DFT results

We ran transition-state theory on rev-vdW-DF2//r²SCAN+rVV10 (no better than guessing on published processes) on the initial uptake of bis(ethylcyclopentadienyl)ruthenium after the inhibitor bis(dimethylamino)dimethylsilane (100 Pa; a layer with a one-molecule gap in each cell wherever it stays) on bare Ru(0001) as against amorphous SiO2 with 4.1 × 10¹⁴ OH/cm² (precursor at 10 Pa) (remark: this method missed its lab check on sticking probabilities; first steps on ideal surfaces, not a film's selectivity; one patch of a glass that a learned potential made; the slab has a lower form; this approach missed its lab check on selectivity; uptake on Ru(0001) may be too high; uptake on SiO2 may be too high) and found that its log10[uptake rate on Ru(0001) / uptake rate on SiO2] at 150 °C is 28.1 and its log10[uptake rate on Ru(0001) / uptake rate on SiO2] at 250 °C is 23.1.